DFT results

## ScTe2 (Pa-3)
r2SCAN+rVV10 results
density: 5.61 g/cm³
energy above competing phases: 188 meV/atom
cohesive energy: 4.09 eV/atom
states at Fermi level: 0.98 per eV per atom

## Zr12PtC8Bi8 (R-3m), (0001) surface
r2SCAN results
adsorption energy of F by r2SCAN: -0.09 eV

## monoclinic BiMgO(PO4) (P21/c, #14), (010) face
r2SCAN results
surface energy: 0.88 J/m²

## orthorhombic SrCa2GeI2 (F222, #22)
G0W0 with spin-orbit coupling results
calculated band gap: 1.43 eV

## orthorhombic CsVS3 (Immm, #71)
r2SCAN+rVV10 results
calculated band gap: 0.68 eV

## Be6BCl3F12 (R-3m)
r2SCAN results
volume: 16.0 Å³ per atom

## tetragonal Zn3GaS4Cl (P-4, #81)
r2SCAN+rVV10 results
net moment: 0.00 μB per atom

## trigonal Ni2CuB2 (P-3m1, #164)
r2SCAN results
bulk modulus: 179 GPa

## GaTaW8Se6S12 (P63/mmc)
r2SCAN+rVV10 results
energy of formation: -0.80 eV per atom

## NaFeAs2O7 (C2)
r2SCAN+U results
net moment: 0.00 μB per atom

## cubic Sc2ON (Fd-3m, #227)
r2SCAN results
volume: 11.2 Å³ per atom

## orthorhombic SmFeC2 (Amm2, #38)
r2SCAN results
shear modulus: 93 GPa
Young's modulus: 230 GPa

## monoclinic CuAlTeS (Cc, #9)
a search for surface states (r2SCAN) results
remark: may differ on a face or cut of like energy
calculated part of the gap that surface states fill: 0.58 eV
calculated reach of filled surface states into the gap: 0.01 eV
calculated reach of empty surface states into the gap: 0.57 eV

## cubic Mg4Ru3Pt9 (Pm-3m, #221)
r2SCAN results
energy of formation: -0.44 eV per atom

## trigonal KZr2N3 (P-3m1, #164)
r2SCAN results
density: 5.12 g/cm³
cohesive energy: 5.98 eV/atom

## tetragonal Ni3Ir2Cu2Pb (P4/nmm, #129)
r2SCAN results
volume: 14.6 Å³ per atom

## EuPd15Se32 (P1)
r2SCAN+rVV10 results
density: 6.62 g/cm³
energy above competing phases: 43 meV/atom
cohesive energy: 3.60 eV/atom

## monoclinic Cu3PSe3S (Cm, #8)
HSE06 results
calculated least direct gap: 1.51 eV
calculated band gap with spin-orbit coupling: 1.44 eV
density: 5.10 g/cm³
energy above competing phases: 15 meV/atom

## Co2PtGe4As2 (P21/c), (010) surface
r2SCAN results
work function: 4.57 eV

## rhombohedral RbLi2Te (R3m, #160)
r2SCAN+rVV10 results
shear modulus: 11 GPa
Young's modulus: 26 GPa

## triclinic Cu15BeB16PSe31 (P1, #1)
a learned potential, harmonic, on a structure that the potential relaxed and DFT didn't results
lowest optical phonon at Γ (negative if imaginary) by a learned potential: 73 cm⁻¹
highest phonon at Γ without the LO shift by a learned potential: 711 cm⁻¹
lowest phonon among the waves that double the cell (negative if imaginary) by a learned potential: 50 cm⁻¹
most imaginary phonon (negative, or 0 if there is none) by a learned potential: 0 cm⁻¹
top of the phonon spectrum by a learned potential: 712 cm⁻¹
mean phonon frequency by a learned potential: 281 cm⁻¹

## triclinic Ca5CdWO6F6 (P1, #1)
r2SCAN results
net moment: 0.00 μB per atom

## tetragonal Mn2FeB2 (P4/mbm, #127)
r2SCAN results
volume: 8.9 Å³ per atom

## Pb26BeS27 (Imm2)
r2SCAN+rVV10 results
density: 7.40 g/cm³
energy above competing phases: 33 meV/atom
cohesive energy: 3.74 eV/atom